Calculated properties

Compound  Symmetry  System  Theory  Result
Fe2PdNi  P4/mmm  -  DFT (PBEsol)  mean density of states in a window of roughly ±0.4 eV centred on EF 0.751 states/eV per atom; near-EF spin polarization -43.61 %; highest spin magnetic moment among all atomic sites 2.745 μB
YNbSi4  Amm2  neutral Nb vacancy, simulation box of 30 atoms  DFT (PBEsol)  mean density of states in a window of roughly ±0.4 eV centred on EF 0.321 states/eV per atom
MoP  P3m1  -  DFT (PBEsol)  mean density of states in a window of roughly ±0.4 eV centred on EF 0.407 states/eV per atom
CoNi2Cu3  P3m1  -  DFT (PBEsol)  mean density of states in a window of roughly ±0.4 eV centred on EF 0.889 states/eV per atom; near-EF spin polarization -43.42 %; highest spin magnetic moment among all atomic sites 1.583 μB